DFT results

[the study of adsorption in HSE06 (starting from r2SCAN's structures)] (010) orthorhombic YAu3Zn2 surface [Cmmm]: adsorption energy of H by HSE06 = 0.00 eV, adsorption energy of CO by HSE06 = -0.23 eV, adsorption energy of H less that of CO by HSE06 = 0.23 eV
[the study of adsorption in HSE06 (starting from r2SCAN+rVV10's structures)] (0001) trigonal Ir7N2 surface [P-3m1]: adsorption energy of H by HSE06 = -1.33 eV
[the study of adsorption in HSE06 (starting from r2SCAN+rVV10's structures)] (011) orthorhombic Cs2VSbSeS4 surface [Pnma], slab: large: adsorption energy of H by HSE06 = -0.09 eV
[the study of adsorption in HSE06 (starting from r2SCAN's structures)] (102) tetragonal ZnGaAlSiAs4 surface [P-421m], slab: large: adsorption energy of H by HSE06 = -0.20 eV